amorphous oxide of In and Ga in the atomic ratio 1:5, Ga atom (neighbours O at 1.81, 1.82, 1.89 and 1.95 Å; nearest metal In at 3.16 Å; 2.56 Å from the defect) at interstitial H (charge +1; as a hydroxyl; nearest metals Ga at 2.4 Å, Ga at 2.5 Å, Ga at 2.6 Å, In at 2.8 Å and Ga at 2.8 Å) by r²SCAN (remark: not checked against measurements; a learned potential made the glass; without the cell's charged background, about 0.2 eV higher per unit of positive charge; with the core hole its sign may differ) => initial-state ΔBE(Ga 1s) vs. the Ga mean in the defect-free film 0.36 eV, initial-state Ga 1s core-level shift (CLS) from the same atom's binding energy in the pristine structure 0.59 eV
non-crystalline Ga2O3, Ga atom (bonded to 4 O; 3.13 Å from the defect) at an O vacancy with one H 2.1 Å away (charge -1; as H on metal; the missing O was bonded to 3 Ga; the metals nearest to the vacant site are Ga at 1.4 Å, Ga at 1.6 Å, Ga at 2.2 Å, Ga at 3.2 Å and Ga at 3.6 Å) by r²SCAN (remark: not checked against measurements; a learned potential made the glass; metals trap two of the electrons; without the cell's charged background, about 0.2 eV higher per unit of positive charge; with the core hole its sign may differ) => initial-state ΔBE(Ga 1s) vs. the Ga mean in the defect-free film 0.26 eV, initial-state Ga 1s core-level shift (CLS) from the same atom's binding energy in the pristine structure 0.01 eV
amorphous oxide of In and Ga in the atomic ratio 1:1, Ga atom (neighbours O at 1.83, 1.84, 1.85 and 1.88 Å; nearest metal Ga at 2.81 Å), defect-free, quenched sample 8 by r²SCAN (remark: not checked against measurements; a learned potential made the glass) => initial-state ΔBE(Ga 1s) vs. the Ga mean in the defect-free film -0.03 eV
amorphous In-Ga-Zn oxide (In:Ga:Zn = 4:1:1), Ga atom (bonded to 4 O; to 5 O without the defect; 3.76 Å from the defect) at an O vacancy (charge +2; the missing O was bonded to 3 In; nearest metals In at 2.3 Å, In at 2.5 Å, In at 2.8 Å, In at 3.0 Å and In at 3.1 Å) by r²SCAN (remark: not checked against measurements; a learned potential made the glass; without the cell's charged background, about 0.2 eV higher per unit of positive charge; with the core hole its sign may differ) => initial-state ΔBE(Ga 1s) vs. the Ga mean in the defect-free film -0.16 eV, initial-state Ga 1s core-level shift (CLS) from the same atom's binding energy in the pristine structure 0.12 eV
amorphous mixed oxide of indium, gallium and zinc in the atomic proportions 1:2:1, Ga atom (with a share of the trapped electrons; neighbours O at 1.85, 1.85 and 1.95 Å; nearest metal In at 2.71 Å; 2.54 Å from the defect) at an O vacancy holding one H (charge -1; as H on metal; the missing O was bonded to 1 In and 2 Ga; nearest metals Ga at 1.9 Å, In at 2.0 Å, Ga at 2.5 Å, Zn at 2.7 Å and In at 3.1 Å) by r²SCAN (remark: not checked against measurements; a learned potential made the glass; metals trap two of the electrons, and in HSE06 such forms are almost never as stable as charge +1; includes a lasting rearrangement of the glass; without the cell's charged background, about 0.2 eV higher per unit of positive charge; with the core hole its sign may differ) => initial-state ΔBE(Ga 1s) vs. the Ga mean in the defect-free film -0.22 eV, initial-state Ga 1s core-level shift (CLS) from the same atom's binding energy in the pristine structure -0.32 eV
amorphous oxide of In and Ga in the atomic ratio 1:2, Ga atom (bonded to 4 O; to 6 O without the defect; 2.18 Å from the defect) at an O vacancy with one H 3.4 Å away (charge +1; as H on metal; the missing O was bonded to 1 In and 3 Ga; the metals nearest to the vacant site are Ga at 1.8 Å, Ga at 2.0 Å, Ga at 2.2 Å, In at 2.7 Å and Ga at 3.3 Å) by r²SCAN (remark: not checked against measurements; a learned potential made the glass; without the cell's charged background, about 0.2 eV higher per unit of positive charge; with the core hole its sign may differ) => initial-state ΔBE(Ga 1s) vs. the Ga mean in the defect-free film 0.34 eV, initial-state Ga 1s core-level shift (CLS) from the same atom's binding energy in the pristine structure 0.28 eV
amorphous Ga-Zn oxide (Ga:Zn = 5:1), Ga atom (with a share of the trapped electrons; neighbours O at 1.90, 1.94 and 1.95 Å; H at 2.07 Å; nearest metal Ga at 2.57 Å; 1.61 Å from the defect) at an O vacancy holding one H (charge -1; as H on metal; the missing O was bonded to 3 Ga; nearest metals Ga at 1.6 Å, Ga at 1.7 Å, Ga at 2.2 Å, Ga at 3.2 Å and Ga at 3.3 Å) by r²SCAN (remark: not checked against measurements; a learned potential made the glass; metals trap two of the electrons; without the cell's charged background, about 0.2 eV higher per unit of positive charge; with the core hole its sign may differ) => initial-state ΔBE(Ga 1s) vs. the Ga mean in the defect-free film 0.18 eV, initial-state Ga 1s core-level shift (CLS) from the same atom's binding energy in the pristine structure -0.02 eV
amorphous oxide of Ga and Zn in the atomic ratio 2:1, Ga atom (bonded to 4 O; 2.92 Å from the defect) at interstitial H (charge -1; as a hydroxyl; nearest metals Ga at 2.4 Å, Ga at 2.6 Å, Ga at 2.8 Å, Ga at 2.9 Å and Ga at 3.1 Å) by r²SCAN (remark: not checked against measurements; a learned potential made the glass; metals trap two of the electrons; without the cell's charged background, about 0.2 eV higher per unit of positive charge; with the core hole its sign may differ) => initial-state ΔBE(Ga 1s) vs. the Ga mean in the defect-free film 0.03 eV, initial-state Ga 1s core-level shift (CLS) from the same atom's binding energy in the pristine structure 0.19 eV
amorphous mixed oxide of indium, gallium and zinc in the atomic proportions 1:4:1, Ga atom (bonded to 5 O; to 4 O without the defect; 3.59 Å from the defect) at an O vacancy holding one H (charge +1; as H on metal; the missing O was bonded to 1 In, 1 Ga and 1 Zn; nearest metals Ga at 1.9 Å, In at 2.2 Å, Zn at 2.2 Å, Ga at 3.4 Å and Ga at 3.6 Å) by r²SCAN (remark: not checked against measurements; a learned potential made the glass; without the cell's charged background, about 0.2 eV higher per unit of positive charge; with the core hole its sign may differ) => initial-state ΔBE(Ga 1s) vs. the Ga mean in the defect-free film 0.54 eV, initial-state Ga 1s core-level shift (CLS) from the same atom's binding energy in the pristine structure 0.30 eV
low-density amorphous structure of InGaZnO4 at 5.53 grams per cubic centimetre, Ga atom (bonded to 4 O; 2.91 Å from the defect) at an O vacancy with one H 2.7 Å away (charge -1; as H on metal; the missing O was bonded to 1 Ga and 2 Zn; the metals nearest to the vacant site are Ga at 1.4 Å, Zn at 1.8 Å, Ga at 2.9 Å, Zn at 3.4 Å and Ga at 3.7 Å) by r²SCAN (remark: not checked against measurements; a learned potential made the glass; metals trap two of the electrons, and in HSE06 such forms are almost never as stable as charge +1; without the cell's charged background, about 0.2 eV higher per unit of positive charge; with the core hole its sign may differ) => initial-state ΔBE(Ga 1s) vs. the Ga mean in the defect-free film -0.37 eV, initial-state Ga 1s core-level shift (CLS) from the same atom's binding energy in the pristine structure -0.24 eV
amorphous mixed oxide of indium, gallium and zinc in the atomic proportions 3:1:2, Ga atom (with a share of the trapped electrons; neighbours O at 1.92, 1.94 and 2.05 Å; nearest metal In at 2.87 Å; 2.45 Å from the defect) at interstitial H (charge -1; as a hydroxyl; nearest metals Ga at 2.4 Å, Ga at 2.5 Å, In at 2.6 Å, In at 2.7 Å and Zn at 3.2 Å) by r²SCAN (remark: not checked against measurements; a learned potential made the glass; it may ionize in a larger cell; metals trap two of the electrons, and in HSE06 such forms are almost never as stable as charge +1; without the cell's charged background, about 0.2 eV higher per unit of positive charge; with the core hole its sign may differ) => initial-state ΔBE(Ga 1s) vs. the Ga mean in the defect-free film 0.44 eV, initial-state Ga 1s core-level shift (CLS) from the same atom's binding energy in the pristine structure 0.03 eV
amorphous mixed oxide of indium, gallium and zinc in the atomic proportions 1:3:2, Ga atom (bonded to 4 O; 3.37 Å from the defect) at an O vacancy with one H 3.9 Å away (charge -1; as H on metal; the missing O was bonded to 1 Ga and 3 Zn; the metals nearest to the vacant site are Ga at 1.6 Å, Zn at 1.6 Å, Ga at 2.0 Å, Ga at 3.2 Å and Ga at 3.3 Å) by r²SCAN (remark: not checked against measurements; a learned potential made the glass; it may ionize in a larger cell; metals trap two of the electrons, and in HSE06 such forms are almost never as stable as charge +1; without the cell's charged background, about 0.2 eV higher per unit of positive charge; with the core hole its sign may differ) => initial-state ΔBE(Ga 1s) vs. the Ga mean in the defect-free film -0.20 eV, initial-state Ga 1s core-level shift (CLS) from the same atom's binding energy in the pristine structure 0.04 eV